First-principles data

Ag on the Au site (site 2 of 3) in La₂Au₄Ga₃Al (C222, No. 21) (1 in 12) was studied in DFT-PBEsol, where its density of states N(E) averaged over approximately E_F ± 0.4 eV equals 0.512 states/eV per atom. Neutral Ga on the Bi site in Ca₂GaBi₄ (I4/mmm, No. 139) (28-atom cell) was studied in DFT-PBEsol, where its density of states N(E) averaged over approximately E_F ± 0.4 eV equals 0.445 states/eV per atom.